Computed values

Compound	Symmetry	System	Method	Result
Pb4Cd2SnTe7	R3m	-	MACE-MPA-0 (machine-learned potential)	atomic volume 33.0 A^3/atom
Cu3VSSe3	R3m	-	DFT-PBEsol	atomic volume 20.3 A^3/atom
Li2GaBSe4	I-4	constrained to the Li2GaBS4 lattice	DFT-HSE06	theoretical E_gap 2.85 eV
ordered TlGaS1.5Se0.5	Cm	-	DFT-r2SCAN	hole effective mass (harmonic mean over directions) 0.662 m_0
Mg2GeO4	Fddd	-	DFT-r2SCAN	formation energy from the elements -2.44 eV per atom
HgTl2PbCl4	C2/m	-	PBE0+SOC	atomic volume 32.8 A^3/atom
PtHgF6	R-3	-	PBEsol+U	electron effective mass m* 2.41 m_0
La2SbSe	P4/mmm	-	optPBE-vdW	theoretical E_gap 0.00 eV